Task: estimate the LAK on r²SCAN geometries result for an O atom (bonded to 3 In and 1 Ga; 2.98 Å from the defect) at an O vacancy (charge 0; the missing O was bonded to 2 In and 2 Ga; nearest metals Ga at 1.5 Å, Ga at 1.7 Å, In at 2.5 Å, In at 2.7 Å and In at 3.6 Å) in non-crystalline In-Ga oxide of metal composition In:Ga = 3:1 (remark: such values missed their lab check; a learned potential made the glass).
Answer: NQCC C_Q for ¹⁷O 1.86 MHz

Q: What does GGA-PBEsol give for ferroelectric Pca21-phase ZrO2 with uncompensated V_O (3.12% of O sites) ((001) film at -2% biaxial strain, Zr32O62 cell, uniform polarization reversal with oxygen crossing the cation planes, through Pbcm) (remark: not checked against measurements)?
A: The activation barrier for ferroelectric switching is 103.7 meV per formula unit, the energy of the switched state referenced to the as-built state, dopants staying on the same sites is 2.4 meV per formula unit and the switched charge density along c divided by two (Ps) is 63.4 μC cm⁻².

Q: What does rev-vdW-DF2 give for the bond scission of adsorbed CH2CHCH2 that gives CH2CHCH* and H* on rhodium (100)?
A: The C-H bond length in the transition state (breaking bond) is 1.62 angstrom, the absolute value of the transition-state imaginary frequency, frozen slab is 764 cm^-1, the net atomic Bader charges summed over the adsorbate in the transition state is -0.25 e and the ZPE(TS) − ZPE(reactant state) is -0.14 eV.

Q: What does r²SCAN on HSE06 geometries give for Ti on the Hf site (Ti(Hf)) in ferroelectric orthorhombic HfO2 (charge -1, spin 1/2, about C1 symmetry, nucleus: O with 3 Hf at 2.09 to 2.20 Å and 1 Ti at 2.18 Å, 2.18 Å from the atom with the most spin) (remark: the electron may be partly the host's own; in a test radical the isotropic part was over 25% off the all-electron value)?
A: The isotropic ¹⁷O hyperfine constant A_iso is -0.13 MHz and the anisotropic ¹⁷O hyperfine coupling constant b (A∥ = a + 2b) is -2.26 MHz.

Task: estimate the HSE result for the Ga-S pair (Ga(Si)–S(Si)) in diamond cubic Si (space group Fd-3m, #227) (charge 0, spin 1/2, about C3v symmetry, nucleus: Si with 4 Si at 2.35 to 2.37 Å, 3.78 Å from the atom with the most spin, mean of 6 alike) (remark: probably depends on the cell's size).
Answer: site spin magnetisation (Voronoi-cell integration) 0.014 electrons, spin-up minus spin-down s occupation in the atom's PAW sphere 0.002 electrons, atomic p spin population ρp (PAW sphere) 0.002 electrons and d-projected spin magnetization within the atom's PAW sphere 0.001 electrons

Q: What does r²SCAN give for La-segregated Cu(111)/Ru(0001) coincidence interface (one solute atom per 0.72 nm², matched at 13:12 surface cells, rotated by 16.1°, Ru strained by -2.7% and -2.7%) (remark: this method missed its lab check; an idealized interface, with no sites tried inside the Ru; the conductor would break within itself first)?
A: The Rice-Wang strengthening energy per solute atom (positive = strengthening, negative = embrittling), solute remaining on the Ru surface is -3.16 eV and the ΔW_sep (solute on the Ru fracture surface) is -0.70 J/m^2.

Task: estimate the HSE06 on r²SCAN geometries result for a Ga atom (neighbours O at 1.85, 1.85, 1.87 and 1.90 Å; nearest metal In at 2.97 Å; 3.08 Å from the defect) at an O vacancy holding one H (charge 0; as H on metal; the missing O was bonded to 3 Ga; nearest metals Ga at 1.6 Å, Ga at 2.2 Å, Ga at 2.6 Å, Ga at 2.8 Å and Ga at 3.1 Å) in non-crystalline In-Ga oxide of metal composition In:Ga = 1:2 (remark: not checked against measurements; a learned potential made the glass; this method's Ga and In couplings were 30 to 70% too small in two measured radicals; the isotropic part lacks core polarization; this form is never the stable one in HSE06).
Answer: isotropic hyperfine parameter for ⁶⁹Ga 16.7 MHz, ⁶⁹Ga hyperfine tensor principal component with the smallest absolute value 15.5 MHz, ⁶⁹Ga hyperfine coupling Ayy (intermediate-magnitude principal value) 15.8 MHz and ⁶⁹Ga hyperfine coupling Azz (largest-magnitude principal value) 18.7 MHz

Q: What does r²SCAN with semicore states give for an O atom (bonded to 1 In, 1 Ga and 2 Zn at 1.90 to 2.28 Å) in amorphous In-Ga-Zn oxide (In:Ga:Zn = 5:1:6) (defect-free, quenched sample 5) (remark: such values missed their lab check; a learned potential made the glass; the sign means little, as η is near 1)?
A: The NQCC C_Q for ¹⁷O is 1.87 MHz.

Task: estimate the optB88-vdW//rev-vdW-DF2 result for SiH3N(CH3)2 adsorbed on Si-terminated C54-TiSi2(111) precovered with 8.8 Si per nm² (1.36 nm² cell) (remark: the same calculation in rev-vdW-DF2 missed its lab check on clean surfaces).
Answer: E_ads (negative if bound) -0.90 eV

Q: What does TASK on r²SCAN geometries give for heavily Ce-doped α-Ga2O3 (R-3c), [Ce] = 6.5×10²⁰ cm⁻³ (1.56% of Ga sites) (periodic array of neutral dopants, at the undoped r2SCAN lattice, no spin-orbit coupling) (remark: not checked against measurements; dopant states pin the Fermi level, so the carrier count is an estimate)?
A: The mean energy of the lowest majority-spin Ce f level in the conduction band (above the valence band edge) is 4.92 eV, the bottom of the lowest majority-spin Ce f level in the conduction band (above the valence band edge) is 4.91 eV, the top of the lowest majority-spin Ce f level in the conduction band (above the valence band edge) is 4.92 eV, the filling of the lowest majority-spin Ce f level in the conduction band is 92 % and the share on Ce of the lowest majority-spin Ce f level in the conduction band is 98 %.

Task: estimate the r²SCAN result for an O atom (bonded to 3 Ga; 2.83 Å from the defect) at interstitial H (charge -1; as a hydroxyl; nearest metals Ga at 2.4 Å, Ga at 2.6 Å, Ga at 2.6 Å, Ga at 2.7 Å and Ga at 2.8 Å) in amorphous Ga2O3 (a-Ga2O3) (remark: not checked against measurements; a learned potential made the glass; metals trap two of the electrons; includes a lasting rearrangement of the glass; without the cell's charged background, about 0.2 eV higher per unit of positive charge; with the core hole its sign may differ).
Answer: initial-state O 1s core-level binding energy shift relative to the O average in the defect-free film -0.03 eV and change in the atom's initial-state O 1s binding energy on introducing the defect 0.18 eV

Q: What does r²SCAN+rVV10 give for the etch step *RuOCl + *Cl → RuOCl2(g) (the Ru is an adatom, and takes Cl from the terrace) on Ru(10-10) with 6.5 Cl per nm² on its terrace (0.92 nm² cell) (remark: not checked against measurements; r2SCAN+rVV10's magnetism here may be an artefact; the open-shell product is less sure; the saddle may be that of another motion)?
A: The overall activation barrier including product desorption (maximum energy increase from any state to a subsequent one) is 5.67 eV.

Q: What does RPBE on r²SCAN geometries give for Co diffusion via vacancies in Al3 Ni2 (space group P-3m1, #164) (on Ni's site, paired with a vacancy of Ni, rich limits set by the pure elements or spontaneous vacancies, ignoring other compounds) (remark: the same calculation in r2SCAN missed its lab check; diffusion in real samples may be far faster)?
A: The Ni-rich activation energy for diffusion via equilibrium vacancies is 4.45 eV and the Al-rich activation energy for diffusion via equilibrium vacancies is 2.96 eV.

Q: What does r²SCAN give for an O atom (bonded to 1 In, 1 Ga and 1 Zn; 2.56 Å from the defect) at an O vacancy with one H 3.1 Å away (charge -1; as H on metal; the missing O was bonded to 1 In, 2 Ga and 1 Zn; the metals nearest to the vacant site are Zn at 1.6 Å, In at 2.0 Å, Ga at 2.3 Å, In at 3.2 Å and Ga at 3.4 Å) in amorphous InGaZnO4 of low density (5.24 g/cm³) (remark: such values missed their lab check; a learned potential made the glass; it may ionize in a larger cell; metals trap two of the electrons, and in HSE06 such forms are almost never as stable as charge +1; the sign means little, as η is near 1)?
A: The NQCC C_Q for ¹⁷O is -4.99 MHz and the EFG asymmetry parameter η is 0.93.

Task: estimate the r²SCAN ΔSCF on r²SCAN+rVV10 geometries result for a Cl atom (bonded to Si; accepting 2 H bonds from O; one of 2 alike) of intact adsorbed SiCl4 on AlN(0001), with OH on three in four of the top Al atoms and H2O on the rest (coverage 1.00 per nm²) (remark: its lab check passed, but had no case like this; the slab has an unscreened polarization field; the surface is metastable, as it has a lower form; partly dissociated, with a bond stretched by over 18%; the slab's own field lowers the top's lines by roughly 0.55 eV against the substrate's; a bond of the surface opens).
Answer: EB(Cl 2p3/2) (adsorbate-free surface E_vac = 0, calibrated to one experimental line) 203.32 eV

Task: estimate the r²SCAN result for Sb on N's site in HfN (space group Fm-3m).
Answer: Sb Bader charge -1.43 e, local magnetic moment on Sb 0 μ_B, relaxation volume 24.2 Å³, minimum Sb-Hf distance 2.55 angstrom and minimum Sb-N distance 3.25 angstrom

Q: What does DD-r²SCAN give for the B-Mg pair (B(C)–Mg(Si)) in 4H-SiC (on the quasi-cubic site of C and the quasi-cubic site of Si, net spin 1 μB at charge +2 and 2 μB at charge +1) (remark: it has rearranged away from the named sites; one charge is never the lowest (negative U); the same atoms are lower as another defect)?
A: The ΔQ (+2/+1) is 1.41 amu^½ Å and the peak atomic displacement for the +2/+1 charge-state pair is 0.15 angstrom.

Q: What does optB88-vdW on rev-vdW-DF2 geometries give for an ordered monolayer of the carboxylic acid C9H18O2 (R-COOH → RCOO* + H*, R = octyl, H* on a surface anion) on bare rutile GeO2(110) (remark: not checked against measurements; sensitive to the slab's thickness; a small difference, which magnifies errors)?
A: The reaction energy per additional molecule as coverage goes from 2.80 to 3.74 nm⁻² (negative if favourable) is -3.0 eV.

Task: estimate the PBEsol on r²SCAN geometries result for interstitial Hf in amorphous Ta50Si20N30 (relaxed from the largest voids, mean over sites) (remark: the same calculation in r2SCAN missed its lab check; a learned potential made the glass; other atoms move most in some hops; a lower path may be missing; single hops understate the barrier to diffusion).
Answer: minimum single-hop barrier 2.46 eV

Task: estimate the DD-RSH-CAM + a hydrogenic model with r²SCAN's band mass result for Sr on Sb's site in BiSbTe3 (space group P2/m) (an ordered alloy) (remark: an unsure finite-size correction; spin-orbit coupling matters here, and is left out; this method missed its lab check).
Answer: acceptor ionization energy (0/-1) 0.00 eV and charge-state transition level (0/-1) under the CBM 0.47 eV

Task: estimate the binary-encounter-Bethe (BEB) theory on G0W0 levels//ωB97X-D3(BJ) result for gaseous AlMe(NEtMe) (name: (ethylmethylamido)(methyl)aluminium) (remark: not checked against measurements).
Answer: electron energy E_max at peak ionization cross section 68 eV

Q: What does HISS give for Cd on Zr's site in monoclinic ZrO2 (space group P21/c) (net spin 0 μB at charge 0 and 1 μB at charge -1) (remark: a lower electronic state was found; one charge is never the lowest (negative U); one vibration describes it poorly; the host also self-traps holes; from an extrapolated curve; such barriers missed their lab check, and real ones can be far lower)?
A: The activation barrier for capture of a hole at charge -1, Marcus model is 0.20 eV.

Q: What does HSE give for Ta on Ga's site in zinc-blende GaAs (space group F-43m) (charge +1, spin 1/2, about D2d symmetry, nucleus: As with 4 Ga at 2.45 to 2.46 Å, 4.73 Å from the atom with the most spin, mean of 4 alike)?
A: The arsenic-75 quadrupolar coupling constant CQ is -4.48 MHz, the EFG asymmetry parameter η is 0.65, the site spin magnetisation (Voronoi-cell integration) is 0.004 electrons and the atomic p spin population ρp (PAW sphere) is 0.001 electrons.

Q: What does r²SCAN on r²SCAN+rVV10 geometries give for a Cl atom (bonded to B, and to Ta of the surface; one of 2 alike) of intact adsorbed BCl3 on clean, distorted cubic TaN(100) surface (coverage 0.65 per nm²) (remark: the thin slab distorts; the surface is metastable, as it has a lower form; a bond of the surface opens)?
A: The Bader atomic charge q(Cl) in the electronic ground state is -0.67 e, the Bader charge on Cl in the core-hole state, including the charge of the hole is -0.03 e and the Bader electrons gained by the adsorbate upon core-hole creation (overestimates the charge transfer) is 0.38.